First-principles data

At the HISS level, an Ir$_\text{Si}$ center in β-Si$_3$N$_4$ (N↑ − N↓ equivalent to 0 μB at q = +1 and 1 μB at q = 0) (remark: this method missed its lab check) shows a (+1/0) defect level above the top of the valence band of 1.92 eV and a (+1/0) defect level below the bottom of the conduction band of 4.70 eV.
At the HSE06 + a hydrogenic model with r2SCAN's band mass level, Te on As's site in zinc-blende GaAs [F-43m] (remark: spin-orbit coupling matters here, and is left out; this method missed its lab check) shows a (+1/0) defect level above the top of the valence band of 1.36 eV and a (+1/0) defect level below the bottom of the conduction band of 0.00 eV. As measured, GaAs (F-43m) has a defect level below the conduction band of 5.8 meV (for Te, donor, As site) and a defect level below the conduction band of 0.00589 eV (for Te, donor).
According to DD-r2SCAN, a Se$_\text{O}$ center in m-HfO$_2$ (3-fold Hf-coordinated O site, mean distance 2.08 Å, total magnetic moment 1 μB for q = +3 and 0 μB for q = +2) (remark: it has rearranged away from the named sites; one charge is never the lowest (negative U)) has a (+3/+2) defect level above the top of the valence band of 1.64 eV and a (+3/+2) defect level below the bottom of the conduction band of 4.94 eV.
At the r2SCAN+rVV10 level, Mo-site Ni in free-standing 2H-MoSe$_2$ single layer (remark: such values missed their lab check) shows a (-1/-2) defect level above the top of the valence band of 1.89 eV, a (-1/-2) defect level below the bottom of the conduction band of -0.32 eV and a charge-state transition energy E(-1/-2) on the absolute vacuum scale of -3.69 eV.
At the r2SCAN+rVV10 + SOC level, Mo-site Sn in free-standing 2H-MoTe$_2$ single layer (remark: such values missed their lab check) shows a (+1/0) defect level above the top of the valence band of 0.00 eV, a (+1/0) defect level below the bottom of the conduction band of 1.04 eV, a charge-state transition energy E(+1/0) on the absolute vacuum scale of -4.95 eV, a (0/-1) defect level above the top of the valence band of 0.53 eV, a (0/-1) defect level below the bottom of the conduction band of 0.51 eV and a charge-state transition energy E(0/-1) on the absolute vacuum scale of -4.41 eV.
According to DFT-r2SCAN, a Mn$_\text{Si}$ center in N2 O1 Si2 [Cmc2$_1$] (most stable configuration of each charge state) (remark: not checked against measurements) has a (-1/-2) defect level above the top of the valence band of 3.45 eV, a pressure dependence of the (-1/-2) level above E$_V$, d(E$_T$ − E$_V$)/dP of 41 meV/GPa and a pressure coefficient of the energy separation from the (-1/-2) level up to the CBM of 26 meV/GPa.
At the r2SCAN with HSE06 band edges level, a Ru$_\text{Al}$ center in Y$_3$Al$_5$O$_{12}$ garnet (Wyckoff 16a site, 6-fold coordinated by O, mean neighbour distance 1.92 Å) (remark: less sure for a partly filled d or f shell; the host's gap may be too narrow) shows a (+2/+1) defect level above the top of the valence band of 1.98 eV, a (+2/+1) defect level below the bottom of the conduction band of 4.28 eV, a (+1/0) defect level above the top of the valence band of 3.19 eV, a (+1/0) defect level below the bottom of the conduction band of 3.06 eV, a (0/-1) defect level above the top of the valence band of 4.43 eV and a (0/-1) defect level below the bottom of the conduction band of 1.83 eV.
According to dielectric-dependent range-separated hybrid r2SCAN, Se-site vacancy in a freestanding trigonal-prismatic (2H) WSe$_2$ monolayer (remark: such values missed their lab check) has a (0/-1) defect level above the top of the valence band of 1.96 eV, a (0/-1) defect level below the bottom of the conduction band of 0.61 eV and a charge-state transition energy E(0/-1) on the absolute vacuum scale of -3.80 eV.